compound, symmetry, system, theory, electron work function [eV]
PbSn, #51, "(100) slab, thickness t = 7.1 Å", PBE+SOC, 4.13
ZrTiGe2Si2, F222, "(110) surface, 6.6 Å film", DFT (PBEsol), 4.75
CoFe, -, "(110)-oriented film, ~8 Å thick, outermost Fe replaced by Al", DFT (PBEsol), 4.79
NiCuAl3, P3m1, "(11-20) surface, 8.1 Å film", DFT-LDA, 4.85